At the LDA level, tetragonal magnesium boron nitride (P4/mmm) shows a calculated VBM–CBM gap of 0.35 eV.

At the HSEsol level, tetragonal TlHBr₂ (I4/mcm) (sheared by +1.5% between the [110] and [001] axes) shows a calculated VBM–CBM gap of 3.31 eV.

According to DD-RSH-CAM, RhC6N6H3 (P-31m) has a calculated VBM–CBM gap of 9.88 eV.

According to HSE06, PdTa2O6 (P-421m) has a calculated VBM–CBM gap of 1.67 eV.

According to PBEsol+SOC, orthorhombic Fe₃PtPdNi₇ (Pmmm) has a calculated VBM–CBM gap of 0.00 eV.

According to HSE06, monoclinic La₄As₂SSe₂ (C2/m) (-2% uniaxial strain parallel to [010]) has a calculated VBM–CBM gap of 0.00 eV.

According to r2SCAN+SOC, Be8HfSc3 (Fmmm) has a calculated VBM–CBM gap of 0.00 eV.

At the PBEsol level, hexagonal ScSeF (P6₃mc) shows a calculated VBM–CBM gap of 1.62 eV.